Computed values

1. wurtzite CoO(0001) with 5.7 bridging OH per nm² (a model of cobalt's native oxide), reaction OH* + EtOH → OEt* + H2O (EtOH = ethanol), 1.40 nm² cell: HSE06-D3(BJ)//r²SCAN+rVV10 (remark: not checked against measurements) reaction energy before product desorption, relative to the separated reactants -1.28 eV, reaction energy from the separated reactants to the separated products 0.47 eV, reaction energy from the separated reactants to the separated products, with the surface annealed -0.12 eV, ΔE$_{des}$ (gaseous product) 1.74 eV
2. *MoO$_2$ → *MoO + *O on Mo(321) predosed with silicon to 16.2 atoms nm⁻², slab cell with a surface area of 1.11 nm²: optB88-vdW//rev-vdW-DF2 (remark: the same calculation in rev-vdW-DF2 missed its lab check on clean surfaces' barriers; the barrier may be far too high, as the path may not begin at the reactant's lowest pose; the saddle has no imaginary mode on a rigid slab) reverse activation barrier from the separately adsorbed products 1.54 eV, ΔΔE_TS (covered − clean, each vs. gas phase) 2.10 eV